First-principles data

amorphous In-Ga-Zn oxide (In:Ga:Zn = 5:1:3), Zn atom (neighbours O at 1.95, 1.99, 2.01 and 2.01 Å; nearest metal In at 3.07 Å; 2.89 Å from the defect) at an O vacancy (charge +2; the missing O was bonded to 2 In and 1 Ga; nearest metals In at 1.4 Å, In at 2.5 Å, Zn at 2.9 Å, Ga at 3.0 Å and Zn at 3.3 Å) / HSE06 on r2SCAN geometries (remark: such values missed their lab check; a learned potential made the glass; includes a lasting rearrangement of the glass) / ⁶⁷Zn NMR quadrupolar coupling parameter C_Q: -13.7 MHz / η (EFG): 0.61
amorphous ternary oxide containing indium and zinc in a mole ratio of 1 to 5, Zn atom (bonded to 4 O at 1.90 to 2.02 Å), pristine structure from quench run 6 / LAK on r2SCAN geometries (remark: such values missed their lab check; a learned potential made the glass) / ⁶⁷Zn NMR quadrupolar coupling parameter C_Q: 20.2 MHz
amorphous ternary oxide containing gallium and zinc in a mole ratio of 1 to 2, Zn atom (bonded to 4 O; 2.87 Å from the defect) at interstitial H (charge +1; as a hydroxyl; nearest metals Ga at 2.2 Å, Ga at 2.4 Å, Zn at 2.5 Å, Zn at 2.7 Å and Zn at 2.9 Å) / LAK on r2SCAN geometries (remark: such values missed their lab check; a learned potential made the glass) / ⁶⁷Zn NMR quadrupolar coupling parameter C_Q: -24.5 MHz
amorphous Ga-Zn oxide (Ga:Zn = 1:1), Zn atom (bonded to 5 O at 1.96 to 2.21 Å), defect-free, quenched sample 8 / LAK on r2SCAN geometries (remark: such values missed their lab check; a learned potential made the glass) / ⁶⁷Zn NMR quadrupolar coupling parameter C_Q: -24.3 MHz
amorphous In-Ga-Zn oxide (In:Ga:Zn = 2:1:3), Zn atom (neighbours O at 1.94, 2.01 and 2.03 Å; H at 1.55 Å; nearest metal In at 2.91 Å; 1.55 Å from the defect) at interstitial H (charge -1; as H on metal; nearest metals Zn at 1.5 Å, Zn at 1.8 Å, Zn at 1.9 Å, Zn at 2.9 Å and Zn at 3.4 Å) / DFT (r2SCAN) (remark: such values missed their lab check; a learned potential made the glass; usually not the lowest form at this charge; includes a lasting rearrangement of the glass) / ⁶⁷Zn NMR quadrupolar coupling parameter C_Q: 20.7 MHz / η (EFG): 0.75
amorphous indium gallium zinc oxide with an atomic ratio of In:Ga:Zn = 3:1:2, Zn atom (bonded to 4 O; 3.21 Å from the defect) at interstitial H (charge +1; as a hydroxyl; nearest metals Ga at 2.3 Å, In at 2.7 Å, In at 2.7 Å, In at 2.9 Å and In at 2.9 Å) / HSE06 on r2SCAN geometries (remark: such values missed their lab check; a learned potential made the glass; includes a lasting rearrangement of the glass) / ⁶⁷Zn NMR quadrupolar coupling parameter C_Q: -23.8 MHz
amorphous ternary oxide containing gallium and zinc in a mole ratio of 1 to 5, Zn atom (bonded to 4 O; 3.77 Å from the defect) at interstitial H (charge -1; as a hydroxyl; nearest metals Zn at 2.3 Å, Zn at 2.3 Å, Ga at 2.4 Å, Zn at 2.4 Å and Zn at 2.6 Å) / HSE06 on r2SCAN geometries (remark: such values missed their lab check; a learned potential made the glass; it may ionize in a larger cell; metals trap two of the electrons, and in HSE06 such forms are almost never as stable as charge +1; the sign means little, as η is near 1) / ⁶⁷Zn NMR quadrupolar coupling parameter C_Q: -23.2 MHz
amorphous In-Ga-Zn oxide (In:Ga:Zn = 3:1:1), Zn atom (neighbours O at 1.85, 1.86, 2.06 and 2.41 Å; nearest metal In at 2.87 Å; 2.63 Å from the defect) at an O vacancy (charge +2; the missing O was bonded to 2 In and 2 Zn; nearest metals Zn at 2.2 Å, In at 2.5 Å, Zn at 2.6 Å, In at 2.7 Å and Zn at 3.6 Å) / DFT (r2SCAN) (remark: such values missed their lab check; a learned potential made the glass; the sign means little, as η is near 1) / ⁶⁷Zn NMR quadrupolar coupling parameter C_Q: -45.3 MHz / η (EFG): 0.97
amorphous indium gallium zinc oxide with an atomic ratio of In:Ga:Zn = 2:3:1, Zn atom (bonded to 4 O; 2.49 Å from the defect) at an O vacancy (charge +2; the missing O was bonded to 2 Ga and 1 Zn; nearest metals Ga at 1.7 Å, Ga at 2.3 Å, Zn at 2.5 Å, Ga at 3.4 Å and Zn at 3.7 Å) / DFT (r2SCAN) (remark: such values missed their lab check; a learned potential made the glass; includes a lasting rearrangement of the glass) / ⁶⁷Zn NMR quadrupolar coupling parameter C_Q: -21.7 MHz / η (EFG): 0.66
amorphous ternary oxide containing indium and zinc in a mole ratio of 1 to 2, Zn atom (bonded to 5 O; 2.09 Å from the defect) at an O vacancy (charge +2; the missing O was bonded to 1 In and 3 Zn; nearest metals Zn at 2.0 Å, Zn at 2.1 Å, Zn at 2.5 Å, In at 2.8 Å and In at 2.9 Å) / HSE06 on r2SCAN geometries (remark: such values missed their lab check; a learned potential made the glass; includes a lasting rearrangement of the glass) / ⁶⁷Zn NMR quadrupolar coupling parameter C_Q: 17.3 MHz
amorphous indium gallium zinc oxide with an atomic ratio of In:Ga:Zn = 1:2:1, Zn atom (bonded to 4 O at 1.93 to 2.12 Å), pristine structure from quench run 6 / r2SCAN with semicore states (remark: such values missed their lab check; a learned potential made the glass) / ⁶⁷Zn NMR quadrupolar coupling parameter C_Q: 43.0 MHz
amorphous In-Ga-Zn oxide (In:Ga:Zn = 1:1:4), Zn atom (with a share of the trapped electrons; neighbours O at 2.03, 2.14, 2.21 and 2.49 Å; nearest metal Zn at 2.58 Å; 1.62 Å from the defect) at an O vacancy (charge 0; the missing O was bonded to 3 Zn; nearest metals Zn at 1.6 Å, Zn at 1.7 Å, Zn at 2.1 Å, Zn at 3.0 Å and Zn at 3.0 Å) / LAK on r2SCAN geometries (remark: such values missed their lab check; a learned potential made the glass) / ⁶⁷Zn NMR quadrupolar coupling parameter C_Q: 17.0 MHz / η (EFG): 0.63
amorphous In-Ga-Zn oxide (In:Ga:Zn = 1:3:2), Zn atom (bonded to 4 O; 2.59 Å from the defect) at an O vacancy (charge 0; the missing O was bonded to 3 Ga; nearest metals Ga at 1.6 Å, Ga at 2.5 Å, Zn at 2.6 Å, Ga at 2.6 Å and Ga at 3.3 Å) / LAK on r2SCAN geometries (remark: such values missed their lab check; a learned potential made the glass) / ⁶⁷Zn NMR quadrupolar coupling parameter C_Q: 23.4 MHz
amorphous ternary oxide containing indium and zinc in a mole ratio of 2 to 1, Zn atom (bonded to 3 O; to 4 O without the defect; 2.73 Å from the defect) at an O vacancy holding one H (charge +1; as H on metal; the missing O was bonded to 3 In and 1 Zn; nearest metals In at 2.3 Å, In at 2.4 Å, In at 2.4 Å, Zn at 2.7 Å and In at 2.9 Å) / DFT (r2SCAN) (remark: such values missed their lab check; a learned potential made the glass; the structure isn't a minimum in HSE06; includes a lasting rearrangement of the glass) / ⁶⁷Zn NMR quadrupolar coupling parameter C_Q: 53.6 MHz / η (EFG): 0.23
amorphous ternary oxide containing indium and zinc in a mole ratio of 1 to 3, Zn atom (bonded to 4 O; 3.83 Å from the defect) at an O vacancy (charge +2; the missing O was bonded to 2 In and 1 Zn; nearest metals In at 2.4 Å, In at 2.4 Å, Zn at 2.7 Å, Zn at 3.0 Å and Zn at 3.4 Å) / HSE06 on r2SCAN geometries (remark: such values missed their lab check; a learned potential made the glass) / ⁶⁷Zn NMR quadrupolar coupling parameter C_Q: -33.8 MHz
amorphous indium gallium zinc oxide with an atomic ratio of In:Ga:Zn = 1:4:1, Zn atom (bonded to 5 O; 3.19 Å from the defect) at interstitial H (charge -1; as H on metal; nearest metals Ga at 1.7 Å, Ga at 1.8 Å, Ga at 2.7 Å, Ga at 2.9 Å and Zn at 3.2 Å) / DFT (r2SCAN) (remark: such values missed their lab check; a learned potential made the glass; usually not the lowest form at this charge) / ⁶⁷Zn NMR quadrupolar coupling parameter C_Q: 16.0 MHz / η (EFG): 0.75
amorphous indium gallium zinc oxide with an atomic ratio of In:Ga:Zn = 5:1:6, Zn atom (bonded to 5 O at 2.03 to 2.08 Å) (the higher in coupling of 2 such), pristine structure from quench run 5 / LAK on r2SCAN geometries (remark: such values missed their lab check; a learned potential made the glass) / ⁶⁷Zn NMR quadrupolar coupling parameter C_Q: 24.5 MHz
amorphous indium gallium zinc oxide with an atomic ratio of In:Ga:Zn = 1:3:6, Zn atom (bonded to 4 O; 1.91 Å from the defect) at an O vacancy with one H 3.6 Å away (charge -1; as H on metal; the missing O was bonded to 4 Zn; the metals nearest to the vacant site are Zn at 1.6 Å, In at 1.6 Å, Zn at 1.9 Å, Zn at 3.3 Å and Zn at 3.5 Å) / HSE06 on r2SCAN geometries (remark: such values missed their lab check; a learned potential made the glass; metals trap two of the electrons, and in HSE06 such forms are almost never as stable as charge +1; the sign means little, as η is near 1) / ⁶⁷Zn NMR quadrupolar coupling parameter C_Q: -21.2 MHz
amorphous In-Ga-Zn oxide (In:Ga:Zn = 10:1:1), Zn atom (bonded to 4 O; 2.81 Å from the defect) at interstitial H (charge +1; as a hydroxyl; nearest metals In at 2.8 Å, Zn at 2.8 Å, In at 2.9 Å, Ga at 3.4 Å and In at 3.7 Å) / DFT (r2SCAN) (remark: such values missed their lab check; a learned potential made the glass; includes a lasting rearrangement of the glass) / ⁶⁷Zn NMR quadrupolar coupling parameter C_Q: 31.8 MHz / η (EFG): 0.85
amorphous indium gallium zinc oxide with an atomic ratio of In:Ga:Zn = 3:2:1, Zn atom (bonded to 4 O; 2.35 Å from the defect) at an O vacancy holding one H (charge -1; as H on metal; the missing O was bonded to 2 In, 1 Ga and 1 Zn; nearest metals Ga at 2.1 Å, In at 2.1 Å, Zn at 2.5 Å, In at 2.5 Å and In at 3.6 Å) / HSE06 on r2SCAN geometries (remark: such values missed their lab check; a learned potential made the glass; metals trap two of the electrons, and in HSE06 such forms are almost never as stable as charge +1; includes a lasting rearrangement of the glass; the sign means little, as η is near 1) / ⁶⁷Zn NMR quadrupolar coupling parameter C_Q: -17.5 MHz
amorphous ternary oxide containing gallium and zinc in a mole ratio of 5 to 1, Zn atom (bonded to 4 O; 3.97 Å from the defect) at interstitial H (charge +1; as a hydroxyl; nearest metals Ga at 2.4 Å, Ga at 2.4 Å, Ga at 2.6 Å, Zn at 2.7 Å and Zn at 3.1 Å) / HSE06 on r2SCAN geometries (remark: such values missed their lab check; a learned potential made the glass) / ⁶⁷Zn NMR quadrupolar coupling parameter C_Q: -17.2 MHz